Computed values

Compound & Case & Method & Remark & Activation energy from the adsorbed reactant [eV] & E$_{a}$,rev (from separately adsorbed products) [eV] \\
\hline
reaction Ru(tmm)* → Ru(CH2C(CH)CH2)* + H* on Ru(0001) precovered with 11.8 O per nm² & 1.02 nm² cell, tmm: trimethylenemethane & rev-vdW-DF2 & this method missed its lab check on clean surfaces' barriers; the layer rearranges into a higher form than its reference, and a lower one may exist & 1.67 & 0.68 \\